DFT results

## InRbCs2P2 [Ibam], tin substitutional on indium
HSE results
remark: further charges may be stable
donor level (+/0) above Ev: 1.53 eV
donor level (+/0) below Ec: 0.03 eV

## Er3NdS6 [P21/m], erbium vacancy, site 2e at 0.44 0.25 0.33
HSE results
remark: 4f levels left out
transition level (-/3-) above Ev: 1.11 eV
transition level (-/3-) below Ec: 0.69 eV

## La(CN2)Cl [P21/m], Zr on La's site
r2SCAN with HSE06 band edges results
donor level (+/0) above Ev: 3.27 eV
donor level (+/0) below Ec: 1.40 eV
acceptor level (0/-) above Ev: 3.49 eV
acceptor level (0/-) below Ec: 1.17 eV
transition level (-/3-) above Ev: 3.88 eV
transition level (-/3-) below Ec: 0.78 eV

## Mg8B5N10I [Imma], magnesium vacancy, site 8i at 0.2 0.25 0.03
r2SCAN with HSE06 band edges results
double acceptor level (-/2-) above Ev: 2.31 eV
double acceptor level (-/2-) below Ec: 1.62 eV

## Bi2BaB4O10 [P21/c], oxygen self-interstitial
r2SCAN with HSE06 band edges results
double donor level (2+/+) above Ev: 0.64 eV
double donor level (2+/+) below Ec: 4.06 eV
donor level (+/0) above Ev: 1.03 eV
donor level (+/0) below Ec: 3.67 eV
transition level (0/2-) above Ev: 2.10 eV
transition level (0/2-) below Ec: 2.60 eV

## MgCsH3 [R-3m], cesium vacancy, site 3a at 0 0 0
r2SCAN with HSE06 band edges results
remark: further charges may be stable
acceptor level (0/-) above Ev: 1.09 eV
acceptor level (0/-) below Ec: 2.58 eV

## Rb2BaCr2O8 [R-3m], O vacancy, site 6c at 0 0 0.33
r2SCAN with HSE06 band edges results
remark: further charges may be stable
double donor level (2+/+) above Ev: 2.79 eV
double donor level (2+/+) below Ec: 1.68 eV
donor level (+/0) above Ev: 3.58 eV
donor level (+/0) below Ec: 0.89 eV

## SrBaO2 [R-3m], thulium substitutional on strontium
r2SCAN with HSE06 band edges results
remark: 4f levels left out
donor level (+/0) above Ev: 3.99 eV
donor level (+/0) below Ec: 0.01 eV

## α-aluminium oxide, hafnium substitutional on aluminum neighboring an oxygen vacancy
r²SCAN results
triple donor level (3+/2+) above Ev: 1.69 eV
double donor level (2+/+) above Ev: 2.58 eV
donor level (+/0) above Ev: 4.63 eV
acceptor level (0/-) above Ev: 5.75 eV
double acceptor level (-/2-) above Ev: 6.62 eV
triple acceptor level (2-/3-) above Ev: 7.06 eV

## zinc telluride (ZnTe) [F-43m], tantalum substitutional on zinc
HSE results
double donor level (2+/+) above Ev: 0.23 eV
double donor level (2+/+) below Ec: 2.09 eV
donor level (+/0) above Ev: 1.68 eV
donor level (+/0) below Ec: 0.64 eV

## Hf2Y2O5Se2 [I4/mmm], oxygen vacancy, site 8g at 0 0.5 0.1
r2SCAN with HSE06 band edges results
remark: further charges may be stable
double donor level (2+/+) above Ev: 0.80 eV
double donor level (2+/+) below Ec: 2.30 eV
donor level (+/0) above Ev: 1.38 eV
donor level (+/0) below Ec: 1.72 eV

## CuLa3GeSe7 [P63], antimony substitutional on germanium
HSE results
donor level (+/0) above Ev: 1.29 eV
donor level (+/0) below Ec: 0.86 eV
acceptor level (0/-) above Ev: 1.48 eV
acceptor level (0/-) below Ec: 0.66 eV